1. zinc monoxide, Tc at the Zn position, charge +2, spin 1/2, about Cs symmetry, nucleus: Zn with 4 O at 1.91 to 2.19 Å, 3.02 Å from the atom with the most spin: DFT-HSE06 (remark: the ground state is unsure; the isotropic part lacks core polarization) smallest-magnitude principal value of the ⁶⁷Zn hyperfine tensor 16.4 MHz, intermediate-magnitude principal value of the ⁶⁷Zn hyperfine tensor 16.6 MHz, ⁶⁷Zn A-tensor principal value (largest by magnitude) 17.9 MHz